Computed values

1. (001) C2TcU surface (Pnma, No. 62), 16.4 Å film: PBEsol+SOC density of states N(E) averaged over approximately E_F ± 0.2 eV 1.368 states/eV per atom
2. (001) BBaPd4 surface (Pnma, No. 62), 17.9 Å film: DFT-LDA density of states N(E) averaged over approximately E_F ± 0.2 eV 0.301 states/eV per atom
3. LaMg3 (P6_3/mmc, No. 194): sX-LDA density of states N(E) averaged over approximately E_F ± 0.2 eV 0.898 states/eV per atom
4. CaMg5Y4 (P4/mmm), (110) surface, 10.7 Å film: GGA-PBEsol density of states N(E) averaged over approximately E_F ± 0.2 eV 1.150 states/eV per atom
5. (11-20) Ag3Al4 surface (R-3m, No. 166), 7.4 Å film: GGA-PBEsol (remark: doubtful) density of states N(E) averaged over approximately E_F ± 0.2 eV 0.446 states/eV per atom
6. MoNbSe6W (Cm, No. 8), sheet, 1 layer: r2SCAN+D3(BJ) density of states N(E) averaged over approximately E_F ± 0.2 eV 0.472 states/eV per atom
7. ScFe4P2 (P42/mnm), (001) surface, 7.0 Å film: r²SCAN density of states N(E) averaged over approximately E_F ± 0.2 eV 0.424 states/eV per atom, electron spin polarization in an energy window around E_F -36.51 %, highest spin magnetic moment among all atomic sites 2.877 Bohr magnetons
8. (10-10) AlCo3Nb2 surface (P6_3/mmc, No. 194), 12.6 Å film: HSEsol density of states N(E) averaged over approximately E_F ± 0.2 eV 0.688 states/eV per atom
9. (11-20) ordered Ga0.5Al0.5As surface (P-3m1, No. 164), 11.2 Å film: DFT-LDA density of states N(E) averaged over approximately E_F ± 0.2 eV 0.287 states/eV per atom
10. Co3Al (P-6m2), (11-20) surface, 7.7 Å film: MS-PBEl density of states N(E) averaged over approximately E_F ± 0.2 eV 0.686 states/eV per atom, electron spin polarization in an energy window around E_F -28.58 %, highest spin magnetic moment among all atomic sites 2.018 Bohr magnetons
11. Sc2GaSn3 (I41/amd), (101) surface, 8.2 Å film: GGA-PBEsol density of states N(E) averaged over approximately E_F ± 0.2 eV 0.678 states/eV per atom
12. (001) Al3Nb2Ru6Ti surface (Immm, No. 71), 6.5 Å film: HSE (remark: doubtful) density of states N(E) averaged over approximately E_F ± 0.2 eV 0.399 states/eV per atom